{"formula": "ScHfIn6", "sg": "P4/mmm, #123", "xc": "DFT-r2SCAN", "interband part of Im ε(ω) at a photon energy of 3 eV": 15, "interband part of Im ε(ω) at a photon energy of 5 eV": 7.9}
{"formula": "DyNiGa", "sg": "Pnma, #62", "xc": "DFT-r2SCAN", "elastic stiffness constant C44 [GPa]": 41.4, "elastic stiffness constant C55 [GPa]": 11.9, "elastic stiffness constant C66 [GPa]": 29.0}
{"formula": "Rh2In5", "sg": "C2/m, #12", "xc": "DFT-r2SCAN", "nearest-neighbour Rh–In distance [Å]": 2.67}
{"formula": "CuNbO3", "sg": "C2/m, #12", "xc": "DFT-r2SCAN", "elastic stiffness constant C44 [GPa]": 19.3, "elastic stiffness constant C55 [GPa]": 45.9, "elastic stiffness constant C66 [GPa]": 11.6, "elastic stiffness constant C15 [GPa]": -27.0, "elastic stiffness constant C25 [GPa]": -13.6, "elastic stiffness constant C35 [GPa]": -67.7}
{"formula": "CaLaCu2", "sg": "P63/mmc, #194", "xc": "DFT-r2SCAN", "reflectivity (450 nm) [%]": 45, "reflectivity (550 nm) [%]": 50, "reflectivity (633 nm) [%]": 59, "reflectivity (650 nm) [%]": 60}
{"formula": "Y2GeAs", "sg": "Cmcm, #63", "xc": "DFT-r2SCAN", "theoretical energy gap [eV]": 0.0}
{"formula": "Ca2NbWO6", "sg": "P21/c, #14", "xc": "r2SCAN+U", "mean Ca Bader volume [Å3]": 11.6, "mean Nb Bader volume [Å3]": 8.9, "mean W Bader volume [Å3]": 12.7, "mean O Bader volume [Å3]": 12.9}
{"formula": "Cu3Au2Al", "sg": "Cmmm", "xc": "DFT-r2SCAN", "interband part of Im ε(ω) at a photon energy of 3 eV": 8.7, "interband part of Im ε(ω) at a photon energy of 5 eV": 5.4}
{"formula": "MoRh2Zn", "sg": "P4/mmm, #123", "xc": "DFT-r2SCAN", "lightness in the CIE L*a*b* color space": 83, "redness (a*)": -4, "yellowness (b*)": 1, "CIE 1976 a,b chroma": 4}
{"formula": "MnTeSe4", "sg": "P2/m, #10", "xc": "r2SCAN + spin-orbit coupling", "magnetic anisotropy constant K [MJ/m³]": 0.56, "magnetic anisotropy energy (MAE) [meV per magnetic atom]": 0.50, "anisotropy field [T]": 5.8, "magnetic hardness parameter": 3.44, "theoretical maximum energy product [kJ/m³]": 12, "spin part of the magnetisation [T]": 0.24}
{"formula": "SnVS3", "sg": "Pnma, #62", "xc": "r2SCAN+rVV10", "magnetic moment at the Sn site [μ_B]": -0.05, "magnetic moment at the V site [μ_B]": 1.35}
{"formula": "Fe19GaN5", "sg": "P4/m, #83", "xc": "DFT-r2SCAN", "EFG Vzz (Ga) [×10²¹ V/m²]": 0.05, "EFG asymmetry parameter η at the Ga site": 0.00, "magnitude of the Ga quadrupole coupling constant [MHz]": 0.211, "highest zero-field quadrupole resonance frequency of the Ga nuclei [MHz]": 0.106}